Computed values

| Crystal | Symmetry | Case | Theory | E$_{g}$ (HSE06+G0W0+SOC) [eV] | CBM spin splitting (G0W0+SOC, HSE06 starting point) [eV] | Energy of the lowest unoccupied d state above the CBM (G0W0 on HSE06, with SOC) [eV] |
|---|---|---|---|---|---|---|
| Mg2MnWO6 | R3 | start: HSE06 | spin-polarised G0W0 from HSE06 (with r²SCAN+U's spin-orbit coupling added) | 3.80 | 0.00 | 0.00 |
| tantalum vanadium oxide TaVO$_{4}$ | I4$_{1}$md, No. 109 | start: HSE06 | spin-polarised G0W0 from HSE06 (with r²SCAN+U's spin-orbit coupling added) | 2.71 | 0.34 | 0.00 |
| MnWO4 | P2/c | start: HSE06 | spin-polarised G0W0 from HSE06 (with r²SCAN+U's spin-orbit coupling added) | 3.94 | 0.00 | 0.00 |
| rubidium chromium fluoride RbCrF$_{6}$ | R$\bar{3}$, No. 148 | start: HSE06 | spin-polarised G0W0 from HSE06 (with r²SCAN+U's spin-orbit coupling added) | 4.05 | 0.00 | 0.00 |
| cesium tetrafluoromanganate(II) | I4/mmm, No. 139 | start: HSE06 | spin-polarised G0W0 from HSE06 (with r²SCAN+U's spin-orbit coupling added) | 7.39 | 0.00 | 1.86 |